DFT results

| compound | space group | case | method | remark | result |
|---|---|---|---|---|---|
| YAlN2 | P3m1 | -3% uniaxial strain along [1-100] | DFT-LDA | - | strain-induced change in total energy 5.090 meV atom⁻¹; stress along the uniaxial loading direction (positive for tension) -3.873 GPa |
| Ag | Fm-3m | -1.5% biaxial strain in the (111) plane | EAM (force field) | - | strain-induced change in total energy 5.109 meV atom⁻¹; average in-plane stress (σxx + σyy)/2 (tensile > 0) -3.327 GPa |
| VFeF6 | No. 148 | +2% biaxial (0001) strain at constant perpendicular cell length | HSE06 hybrid DFT | doubtful: the cell's symmetry or starting geometry may have kept it from a lower structure | strain-induced change in total energy 8.667 meV atom⁻¹; average in-plane stress (σxx + σyy)/2 (tensile > 0) -3.527 GPa |
| BaAl2Se2Te2 | No. 66 | +2% axial strain in the [100] direction | r2SCAN meta-GGA | - | strain-induced change in total energy 2.612 meV atom⁻¹; stress along the uniaxial loading direction (positive for tension) 1.278 GPa |
| wurtzite zinc sulfide | No. 186 | +2% biaxial (10-10) strain at constant perpendicular cell length | PET-OMAD-S (machine-learned potential) | - | strain-induced change in total energy 8.102 meV atom⁻¹; average in-plane stress (σxx + σyy)/2 (tensile > 0) 3.252 GPa |
| InNbO4 | Pnc2 | -2.4% biaxial strain in the (001) plane | r²SCAN+D3(BJ) | - | strain-induced change in total energy 13.10 meV atom⁻¹; average in-plane stress (σxx + σyy)/2 (tensile > 0) -7.223 GPa |
| RbMoSeO6 | No. 149 | +2% axial strain in the [11-20] direction | PET-OMat-S (machine-learned potential) | - | strain-induced change in total energy 1.475 meV atom⁻¹; stress along the uniaxial loading direction (positive for tension) 1.564 GPa |
| Al3PAsSb | No. 8 | sheared by +6.75% between the [010] and [001] axes | PET-OMat-S+D3(BJ) (machine-learned potential) | - | strain-induced change in total energy 13.10 meV atom⁻¹; stress in shear 2.625 GPa |
| ScGaAlN3 | I4mm | +1.5% biaxial strain in the (110) plane | PET-MAD-S 1.6+D3(BJ) (machine-learned potential) | - | strain-induced change in total energy 5.770 meV atom⁻¹; average in-plane stress (σxx + σyy)/2 (tensile > 0) 6.075 GPa |
| zinc selenide | - | +1% axial strain in the [110] direction | r2SCAN meta-GGA | - | strain-induced change in total energy 0.521 meV atom⁻¹; stress along the uniaxial loading direction (positive for tension) 0.807 GPa |
| Sc3CuO6 | No. 2 | biaxial ε∥ = -1.5%, (010) plane | MACE-MPA-0 (machine-learned potential) | - | strain-induced change in total energy 5.142 meV atom⁻¹; average in-plane stress (σxx + σyy)/2 (tensile > 0) -4.986 GPa |
| BiSeO | I4/mmm | +2% uniaxial strain along [001], other dimensions held | PBEsol+D3 | - | strain-induced change in total energy 3.071 meV atom⁻¹; stress along the uniaxial loading direction (positive for tension) 2.378 GPa |
| WMo2Se2Te4 | No. 187 | biaxial ε∥ = -4.5%, (0001) plane | rVV10 | - | strain-induced change in total energy 54.82 meV atom⁻¹; average in-plane stress (σxx + σyy)/2 (tensile > 0) -8.305 GPa |
| Cr2MoVN4 | No. 156 | biaxial ε∥ = +1.6%, (0001) plane | MACE-MPA-0 (machine-learned potential) | - | strain-induced change in total energy 7.288 meV atom⁻¹; average in-plane stress (σxx + σyy)/2 (tensile > 0) 7.897 GPa |
| BeCdGeS3O | No. 1 | biaxial ε∥ = +2%, (010) plane | MACE-MPA-0 (machine-learned potential) | - | strain-induced change in total energy 4.669 meV atom⁻¹; average in-plane stress (σxx + σyy)/2 (tensile > 0) 1.913 GPa |
| BeAg2GeTe3Se | No. 1 | biaxial ε∥ = -1.5%, (001) plane | PET-OMAD-S (machine-learned potential) | - | strain-induced change in total energy 1.963 meV atom⁻¹; average in-plane stress (σxx + σyy)/2 (tensile > 0) -0.807 GPa |
| RaSrSTe | R3m | +2% uniaxial strain along [0001] | MS-B86bl | - | strain-induced change in total energy 1.966 meV atom⁻¹; stress along the uniaxial loading direction (positive for tension) 0.898 GPa |
| NaCaLaF6 | No. 143 | biaxial ε∥ = -2%, (0001) plane | PET-OMat-S (machine-learned potential) | - | strain-induced change in total energy 4.105 meV atom⁻¹; average in-plane stress (σxx + σyy)/2 (tensile > 0) -2.451 GPa |
| L12 Pt3Ni | - | sheared by +2.25% between the [110] and [001] axes | MEAM (force field) | - | strain-induced change in total energy 1.931 meV atom⁻¹; stress in shear 1.954 GPa |
| magnesium sulfide | No. 136 | +2% biaxial (110) strain at constant perpendicular cell length | DFT (PBEsol) | - | strain-induced change in total energy 7.417 meV atom⁻¹; average in-plane stress (σxx + σyy)/2 (tensile > 0) 2.439 GPa |
| wolframite-type indium vanadate | No. 13 | biaxial ε∥ = +1.5%, (100) plane | PET-OMat-S (machine-learned potential) | - | strain-induced change in total energy 3.673 meV atom⁻¹; average in-plane stress (σxx + σyy)/2 (tensile > 0) 3.384 GPa |
| AlBPSb | P3m1 | +2% biaxial strain in the (0001) plane | PBEsol+SOC | - | strain-induced change in total energy 10.08 meV atom⁻¹; average in-plane stress (σxx + σyy)/2 (tensile > 0) 4.058 GPa |
| open-framework silicon (Si24) | - | sheared by +3.38% between the [010] and [001] axes | GFN1-xTB (tight binding) | - | strain-induced change in total energy 1.871 meV atom⁻¹; stress in shear 0.749 GPa |
| W3Si4 | No. 139 | sheared by +2.25% between the [110] and [001] axes | PET-OMat-S (machine-learned potential) | - | strain-induced change in total energy 4.118 meV atom⁻¹; stress in shear 4.229 GPa |
| RbLiBr2 | Immm | +1.5% uniaxial strain along [100], other dimensions held | vdW-DF2 | - | strain-induced change in total energy 0.565 meV atom⁻¹; stress along the uniaxial loading direction (positive for tension) 0.427 GPa |
| WSSe | No. 164 | -2.4% biaxial (0001) strain at constant perpendicular cell length | r²SCAN+D3(BJ) | - | strain-induced change in total energy 20.59 meV atom⁻¹; average in-plane stress (σxx + σyy)/2 (tensile > 0) -7.398 GPa |
| MgHg3S4 | No. 156 | sheared by +6.75% between the [1-100] and [0001] axes | r²SCAN+D3(BJ) | - | strain-induced change in total energy 4.478 meV atom⁻¹; stress in shear 0.860 GPa |
| beta-TaNO | - | +1.6% biaxial (010) strain at constant perpendicular cell length | DFT (PBEsol) | - | strain-induced change in total energy 10.53 meV atom⁻¹; average in-plane stress (σxx + σyy)/2 (tensile > 0) 9.644 GPa |
| PtNi3O6 | No. 146 | biaxial ε∥ = +3%, (0001) plane | MACE-MPA-0 (machine-learned potential) | - | strain-induced change in total energy 13.19 meV atom⁻¹; average in-plane stress (σxx + σyy)/2 (tensile > 0) 6.856 GPa |
| Sn2PtSe6 | No. 162 | biaxial ε∥ = +0.75%, (0001) plane | rev-vdW-DF2 | - | strain-induced change in total energy 1.046 meV atom⁻¹; average in-plane stress (σxx + σyy)/2 (tensile > 0) 0.853 GPa |
| BaAuIn3 | No. 107 | biaxial ε∥ = -2%, (110) plane | PET-MAD-S 1.6 (machine-learned potential) | - | strain-induced change in total energy 6.183 meV atom⁻¹; average in-plane stress (σxx + σyy)/2 (tensile > 0) -1.799 GPa |
| Si5C3 | R3m | +2% uniaxial strain along [0001] | r2SCAN meta-GGA | doubtful | strain-induced change in total energy 6.697 meV atom⁻¹ |